Computed values

- SnS-type monolayer of Si$_{2}$SeTe (Si and Se above, Si and Te below), fixed-lattice uniform reversal: r²SCAN (remark: not checked against measurements; the gap closes away from the polar form, so it's sensitive to the k-mesh) energy barrier for polarization reversal 611.54 meV per 4-atom cell
- monolayer SiS in the SnS structure, fixed-lattice uniform reversal: HSE06 on r²SCAN+rVV10 geometries (remark: not checked against measurements; not at this method's own saddle) energy barrier for polarization reversal 980.44 meV per 4-atom cell